We ran rev-vdW-DF2 on SiClI_ads → SiI_ads + Cl_ads on silicon-terminated NbSi2(10-12) and found that its Cl-Si bond length in the transition state (breaking bond) is 2.52 Å, its magnitude of the imaginary vibrational wavenumber at the saddle point, slab kept rigid is 93 cm⁻¹, its transition-state net Bader charge of the adsorbate is -0.54 e and its zero-point energy correction to the forward activation energy is -0.01 eV.